At the G0W0@ωB97X-D3(BJ)//ωB97X-D3(BJ) level, gaseous SiCl2(PH3) (name: dichloro(phosphine)silicon) (remark: not checked against measurements) shows a binding energy of occupied level 9, counted from the highest, with levels of like energy grouped of 22.6 eV, a binding energy of occupied level 10, counted from the highest, with levels of like energy grouped of 24.2 eV and a binding energy of occupied level 11, counted from the highest, with levels of like energy grouped of 25.0 eV. At the G0W0@ωB97X-D3(BJ)//ωB97X-D3(BJ) level, gaseous Si(O)MeCl (name: chloro(methyl)oxosilicon) (remark: not checked against measurements) shows a binding energy of occupied level 9, counted from the highest, with levels of like energy grouped of 24.0 eV, a binding energy of occupied level 10, counted from the highest, with levels of like energy grouped of 26.2 eV and a binding energy of occupied level 11, counted from the highest, with levels of like energy grouped of 28.6 eV.